DFT results

Crystal, Space group, System, Method, Result
NbSnO4, P2_13, -, CHGNet 0.3.0 (machine-learned potential), shear modulus (Hill average) 14.46 GPa; Young's modulus (Hill average) 35.02 GPa; elastic constant C11 48.13 GPa; elastic constant C12 6.17 GPa; elastic constant C44 11.23 GPa; Poisson's ratio (Hill average) 0.210
InSb3Se3Te3, Pm, -, rVV10, lowest optical phonon at the zone centre (negative if imaginary) 37.40 cm⁻¹
GeSi5C5Sn, P3m1, under 5 GPa, DFT (r2SCAN), volume 12.3 Å³/atom
Mg2CdZnO4, P4mm, -, DFT (PBEsol), hole mass (harmonic mean over directions) 0.637 m_e; shear modulus (Hill average) 68.76 GPa; Young's modulus (Hill average) 179.7 GPa; elastic constant C11 272.7 GPa; elastic constant C12 91.29 GPa